Cr3ZnN (P-4m2), (210) surface; r2SCAN meta-GGA; E_surf: 2.06 J/m²
tetragonal MnFe₄N₅ (I4̄), j: 1.1, double counting: following, bands: r2scan, kelvin: 600; r²SCAN+DMFT at 600 K with J = 1.1 eV; spectral weight on magnetic ions normalised to the total at the poorer edge of the DMFT energy gap, assigned 0 if there is no gap or a broad band sets it: 0.00 %
ZrMoBN (Cmcm); r2SCAN meta-GGA; ρ: 7.86 g/cm³; E_hull (compound itself excluded from the hull): -30 meV per atom; crystal binding energy relative to isolated atoms: 6.84 eV atom⁻¹; DOS at EF: 0.20 per eV per atom
cubic AgPb₃Se₃Br (Pm3̄m); r²SCAN+rVV10; modulus of elasticity in shear: 19 GPa; modulus of elasticity: 51 GPa
orthorhombic InGeSb (Pnma); r²SCAN+rVV10; volume per atom: 30.5 A^3/atom
CoGa2 (P4/mmm); r2SCAN meta-GGA; ρ: 7.52 g/cm³; crystal binding energy relative to isolated atoms: 3.67 eV atom⁻¹; DOS at EF: 0.517 per eV per atom
orthorhombic Sc₂Ge (Pnma); r2SCAN meta-GGA; volume per atom: 20.9 A^3/atom
trigonal Cu₂GaGe (P3m1); r2SCAN meta-GGA; volume per atom: 15.4 A^3/atom
CrCoP (P-62m); r2SCAN meta-GGA; ρ: 6.85 g/cm³; E_hull (compound itself excluded from the hull): 15 meV per atom; crystal binding energy relative to isolated atoms: 4.41 eV atom⁻¹; DOS at EF: 0.68 per eV per atom
rhombohedral HgSbSe (R3̄m); r²SCAN+D4; ρ: 7.41 g/cm³; E_hull (compound itself excluded from the hull): 142 meV per atom; DOS at EF: 0.24 per eV per atom
bixbyite-type Tm₂S₃; r2SCAN meta-GGA; ρ: 5.92 g/cm³; E_hull (compound itself excluded from the hull): -51 meV per atom; vs observed: Tm2S3 (novel type): density 6.06 g/cm³ (after shock compression)
FeBSe3 (P-1); r²SCAN+rVV10; calculated direct band gap: 0.83 eV